Simulation summary

Formula & Space group & Functional & Result \\
\hline
PdSbSe & Pmn2$_{1}$ & PBEsol & formation enthalpy -0.42 eV per atom \\
Ba2AlBiO6 & Fm-3m & r2SCAN & lattice constant a 8.131 Å; calculated density 7.494 g/cm3; nearest-neighbor distance averaged over all atoms 2.152 Å \\